Calculated properties

At the r²SCAN level, Zr2GeTe in P6_3/mmc shows a B_0 of 103 GPa. At the r²SCAN level, the (011) surface plane of Hf3NiC in Cmcm (spin-restricted) shows a γ_surf of 2.11 J m⁻². According to r²SCAN+rVV10, Fm-3m Pd(100) on I41/amd Mo2N(001) has a W_sep of 3.80 J m⁻², a shortest nearest-neighbour distance across the interface of 2.26 Å and a contact potential of 1.43 eV. At the r²SCAN+rVV10 level, P4/nmm BiOI(001) on R-3c Al2O3(0001) shows a W_sep of 0.374 J m⁻², a shortest nearest-neighbour distance across the interface of 2.89 Å and a potential step due to the interface dipole of -0.768 eV. At the r²SCAN+rVV10 with HSE06 band edges level, SiO2 (10-11) [P3_221]/CsF (110) [Fm-3m], coincidence cell 2 shows a valence band step from the substrate to the film of -1.15 eV and a conduction band step from the substrate to the film of -0.636 eV. At the r²SCAN+rVV10 level, ScF3 (110) [Pm-3m] grown on Nb2O5 (001) [C2/c] shows a W_sep of 1.23 J m⁻², a shortest nearest-neighbour distance across the interface of 2.02 Å and a potential step due to the interface dipole of 1.87 eV. At the r²SCAN+rVV10 with HSE06 band edges level, AgCl (100) [Fm-3m]/K2Pt (111) [Fm-3m] shows a valence band step from the substrate to the film of -2.07 eV and a conduction band step from the substrate to the film of -1.53 eV. According to r²SCAN, NdNiGe3 in Cmmm has a shear modulus μ of 72 GPa and a Young's modulus E of 175 GPa. At the r²SCAN+rVV10 level, LiZnN (110) [F-43m] grown on Ca3AsN (100) [Pnma] shows a W_sep of 1.44 J m⁻², a shortest nearest-neighbour distance across the interface of 1.98 Å and a potential step due to the interface dipole of 1.60 eV. At the r²SCAN+rVV10 level, MnSb (10-10) [P6_3/mmc] grown on Zr (10-11) [P6_3/mmc] shows a W_sep of 2.53 J m⁻², a shortest nearest-neighbour distance across the interface of 2.79 Å and a contact potential of 0.824 eV. According to r²SCAN, Ta2Ni9Cu in P4/mmm has a calculated electronic band gap of 0.00 eV. According to r²SCAN+rVV10 with HSE06 band edges, Pcca BiGaO3(001) on P-43m Cu3TaS4(110) has a valence band step from the substrate to the film of -1.63 eV and a conduction band step from the substrate to the film of -1.53 eV. According to r²SCAN+rVV10, AuSn (10-11) [P6_3/mmc] grown on ZrGeO4 (112) [I4_1/a] (remark: this method failed a lab check: work of separation) has a W_sep of 1.16 J m⁻². At the r²SCAN+rVV10 with HSE06 band edges level, Al2O3 (11−20) (corundum structure) with a CoAl (110) overlayer shows an n-type SBH of 3.41 eV. At the r²SCAN+rVV10 with HSE06 band edges level, Ag5SbS4 (010) [Cmc2_1]/AlP (110) [F-43m] shows a valence band step from the substrate to the film of 0.418 eV and a conduction band step from the substrate to the film of -0.367 eV. At the HSE06 with spin–orbit coupling level, a GaSb/Ga0.875In0.125Sb heterostructure on GaSb(110) shows a conduction band step from the first layer to the second layer of -0.0629 eV, a valence band step from the second layer to the first layer of -0.0602 eV, a calculated band gap E_g of the first layer of 0.593 eV and a calculated band gap E_g of the second layer of 0.470 eV. At the r²SCAN+rVV10 level, W(110) on YF3(111) (β-YF3 structure) shows a metal–substrate distance of 2.09 Å. According to r²SCAN+rVV10, CaSnO3 (001) [Pnma] grown on SnO2 (100) [P4_2/mnm] has a W_sep of 2.22 J m⁻², a shortest nearest-neighbour distance across the interface of 2.03 Å and a potential step due to the interface dipole of -2.11 eV. At the r²SCAN+rVV10 level, the Sn (101)–1L MoSe2 interface shows an unrelaxed separation energy per unit area of 0.389 J m⁻², an interlayer spacing at the contact of 3.09 Å, a WF of the contact of 4.36 eV and a vacuum level with the sheet relative to that without it of 0.237 eV. At the r²SCAN+rVV10 level, In (101) [I4/mmm] grown on CoB (001) [Pnma], coincidence cell 3 shows a W_sep of 2.55 J m⁻², a shortest nearest-neighbour distance across the interface of 2.46 Å and a contact potential of -1.28 eV. According to r²SCAN+rVV10, P63/mmc Hf(10-11) on Im-3m Fe(110) has a W_sep of 4.49 J m⁻², a shortest nearest-neighbour distance across the interface of 2.54 Å and a contact potential of -0.812 eV. According to r²SCAN with HSE06 band edges, La deposited on GaP (110) (remark: this method failed a lab check: a barrier's change between two contacts on one III–V crystal; this method failed a lab check: a barrier's change between two nitrides or other such compounds on Si or Ge) has an n-type SBH of 0.986 eV and a p-type SBH of 1.25 eV. At the r²SCAN+rVV10 with HSE06 band edges level, HfGeO4 (001) (scheelite type) with a Cd (0001) overlayer shows an n-type SBH of 1.21 eV. At the r²SCAN+rVV10 with HSE06 band edges level, AlP (110) [F-43m]/Si (110) [Fd-3m], coincidence cell 2 shows a valence band step from the substrate to the film of -1.09 eV and a conduction band step from the substrate to the film of 0.0586 eV. Experimentally, the interface of AlP with Si has a valence band offset of 1.35 eV (Si's edge is the higher). At the r²SCAN+rVV10 level, PbS (110) [Fm-3m] grown on LaAlO3 (110) [Pm-3m] shows a W_sep of 0.657 J m⁻², a shortest nearest-neighbour distance across the interface of 2.34 Å and a potential step due to the interface dipole of -0.580 eV. According to r²SCAN+rVV10 with HSE06 band edges, a LaPd3 (100) [Pm-3m]/MnTe (10-10) [P6_3/mmc] stack (remark: this method failed a lab check: a barrier's change between two metals on one substrate) has an n-type SBH of 0.909 eV and a p-type SBH of 0.156 eV. According to r²SCAN+rVV10, V3Sn (100) [Pm-3n] grown on Nb3Si2 (100) [P4/mbm] has a W_sep of 4.09 J m⁻², a shortest nearest-neighbour distance across the interface of 2.41 Å and a contact potential of 0.271 eV. At the dielectric-dependent PBE0 level, amorphous Ho0.7Si0.3O1.41N0.16 on 4H-SiC (remark: a learned potential made the glass; 4f levels left out) shows a calculated E_g of the dielectric of 5.59 eV. At the r²SCAN+rVV10 with HSE06 band edges level, a WC (11-20) [P-6m2]/CdCl2 (0001) [R-3m] stack (remark: this method failed a lab check: a barrier's change between two metals on one substrate) shows an n-type SBH of 0.434 eV and a p-type SBH of 4.43 eV. According to r²SCAN+rVV10 with HSE06 band edges, Fm-3m Au(110) on Cmce LaOS(111), fit 2 (remark: this method failed a lab check: a barrier's change between two metals on one substrate) has an n-type SBH of 1.61 eV and a p-type SBH of 0.901 eV. At the r²SCAN+rVV10 level, Ta2Se3 (10-1) [P2_1/m] grown on NaInSe2 (11-20) [R-3m] (remark: this method failed a lab check: work of separation) shows a W_sep of 0.431 J m⁻². At the r²SCAN+rVV10 level, Fm-3m ScS(100) on Fm-3m SrO(100) shows a shortest nearest-neighbour distance across the interface of 2.35 Å and a potential step due to the interface dipole of 2.80 eV.